Computed values

- 4H-SiC (P63mc), interstitial O next to interstitial O, 4H polytype, charge +1, spin 1/2, about Cs symmetry, nucleus: Si with 2 O at 1.58 to 1.70 Å and 2 C at 1.78 Å, 2.61 Å from the atom with the most spin: DD-PBE0 on HSE06 geometries (remark: this charge is never the stable one) site spin magnetisation (Voronoi-cell integration) 0.019 electrons
- monoclinic HfO2 (P21/c), Sn on Hf's site next to a vacancy of O, charge -1, spin 1/2, on the O site with 3 Hf at a mean 2.08 Å, about C1 symmetry, nucleus: Hf with 6 O at 2.03 to 2.19 Å, 3.4 Å from the atom with the most spin: HSE06 site spin magnetisation (Voronoi-cell integration) 0.100 electrons, s contribution to the site's PAW-sphere spin magnetisation 0.002 electrons, atomic p spin population ρ_p (PAW sphere) 0.004 electrons, d-orbital spin population in the atom's PAW sphere 0.042 electrons
- diamond cubic Si (Fd-3m), Mn on Si's site, charge +1, spin 1, about Td symmetry, nucleus: Mn with 4 Si at 2.48 to 2.49 Å, part of the defect and with the most spin: DD-PBE0 on HSE06 geometries (remark: may be spin-contaminated) site spin magnetisation (Voronoi-cell integration) 3.622 electrons
- zinc blende SiGe, V_Si defect, an ordered alloy, charge -2, spin 1, about C3v symmetry, nucleus: Si with 4 Ge at 2.40 to 2.41 Å, 2.41 Å from the atom with the most spin, mean of 3 alike: PBEsol on HSE06 geometries (remark: the ground state is unsure) site spin magnetisation (Voronoi-cell integration) 0.030 electrons
- sinoite (Si2N2O), (N_O + H_i) complex, charge +1, spin 1/2, about Cs symmetry, nucleus: Si with 4 N at 1.70 to 1.78 Å, 1.78 Å from the atom with the most spin, mean of 2 alike: r2SCAN on HSE06 geometries site spin magnetisation (Voronoi-cell integration) -0.014 electrons
- alpha-quartz SiO2 (P3221), interstitial Ag, charge +2, spin 1/2, about C2 symmetry, nucleus: Si with 4 O at 1.59 to 1.66 Å, 3.36 Å from the atom with the most spin, mean of 2 alike: PBEsol on HSE06 geometries site spin magnetisation (Voronoi-cell integration) 0.000 electrons
- β-Si3N4 (P63/m), Ge_Si defect, charge -1, spin 1/2, about Cs symmetry, nucleus: Si with 4 N at 1.70 to 1.75 Å, 3.15 Å from the atom with the most spin: DD-PBE0 on HSE06 geometries (remark: this charge is never the stable one) site spin magnetisation (Voronoi-cell integration) 0.008 electrons
- monoclinic ZrO2, La_Zr defect, charge +2, spin 3/2, about C1 symmetry, nucleus: La with 7 O at 2.35 to 2.42 Å, part of the defect, 4.33 Å from the atom with the most spin: HSE06 (remark: a lower, rearranged state exists) site spin magnetisation (Voronoi-cell integration) 0.037 electrons, s contribution to the site's PAW-sphere spin magnetisation 0.005 electrons, atomic p spin population ρ_p (PAW sphere) 0.025 electrons, d-orbital spin population in the atom's PAW sphere 0.004 electrons, f-projected spin magnetization within the atom's PAW sphere 0.005 electrons